Calculated properties

At the r²SCAN+rVV10 level, Cu2HgGeTe2S2 (space group C2) shows an elongation of the equilibrium shape of 1.01, a flatness of the equilibrium shape of 1.07, a share of the equilibrium shape on its main form of face of 23 %, a mean surface energy of the equilibrium shape of 0.493 J/m², a formation energy of a 5 nm particle of -0.137 eV per atom and a sphericity of the equilibrium shape of 0.95.
At the r²SCANh level, triclinic Sr₂₄W₇SbO₄₈ (space group P-1, no. 2) shows a calculated band gap of 0.74 eV.
According to r²SCAN, monoclinic HoCu₁₁Si (space group C2/m, no. 12) has a bulk modulus of 145 GPa.
At the r²SCAN+rVV10 level, the rhombohedral CdAlAsS (11-20) surface (space group R3m, no. 160) shows an adsorption energy of H2O by the try's functional of -1.31 eV.
At the r²SCAN level, the tetragonal ZrAl₂Si (101) surface (space group I-4m2, no. 119) shows a surface energy of 1.38 J/m².
At the r²SCAN level, the Heusler Co₂NbAl (110) surface (space group Fm-3m, no. 225) shows a surface energy of 2.64 J/m².
According to HSE06, monoclinic SrSb₂S₄ (space group P2₁/c, no. 14) has a calculated least direct gap of 2.19 eV and a calculated band gap with spin-orbit coupling of 2.05 eV.
At the r²SCAN level, orthorhombic RuRh (space group Pmma, no. 51) shows an energy of formation of 0.03 eV per atom.
At the r²SCAN level, tetragonal Cs₂V₄O₉ (space group I-42d, no. 122) shows an energy of formation of -2.61 eV per atom.
At the r²SCAN level, the orthorhombic La₁₁ScGa₂₀O₄₈ (101) surface (space group F222, no. 22) shows a surface energy of 1.41 J/m².
At the r²SCAN level, Y2CdIn (space group Fm-3m) shows an energy of formation of -0.53 eV per atom.
According to r²SCAN, monoclinic Cs₃Bi₇Se₁₂ (space group Cm, no. 8) has a shear modulus of 16 GPa and a Young's modulus of 40 GPa.